Calculated properties

Formula & Symmetry & Method & Result \\
\hline
CsCo2ScCl8 & #12 & r2SCAN+U+rVV10 shifted to the HSE06 gap & index of refraction along b at a wavelength of 589 nm 1.76; principal refractive index at 589 nm (39° from a) 1.77; refractive index at 589 nm at 28° to the c axis 1.80 \\
LiAg2Bi3S6 & C2/m & r2SCAN shifted to the HSE06 gap & principal refractive index at 589 nm (33° from a) 4.09; refractive index at 589 nm at 44° to the c axis 4.51; index of refraction along b at a wavelength of 589 nm 4.71 \\